DFT results

With RPBE, we obtain for MoSn₃S₈ (R3̄m, rhombohedral) (-1.2% biaxial strain parallel to (112̄0)) (remark: doubtful: the run may have ended in a false, metastable or unconverged electronic or spin state) a DOS near EF (about ±0.4 eV) of 0.477 states/eV per atom and a maximum atom-resolved spin moment of 0.000 Bohr magnetons.
Calculations on RuCuAl₄ (P2₁/m, monoclinic) (+3% strain along the [001] axis, no transverse cell relaxation) with r²SCAN yield a DOS near EF (about ±0.4 eV) of 0.392 states/eV per atom.
Calculations on Fe₆CoPd₅ (P4/mmm, tetragonal) with LDA yield a DOS near EF (about ±0.4 eV) of 0.889 states/eV per atom, a spin polarisation of the electronic states near the Fermi level of -49.36 % and a maximum atom-resolved spin moment of 2.812 Bohr magnetons.
With r²SCAN, we obtain for ordered PtGe₀.₂₅Si₀.₇₅ (Cmc2₁, orthorhombic) a DOS near EF (about ±0.4 eV) of 0.238 states/eV per atom.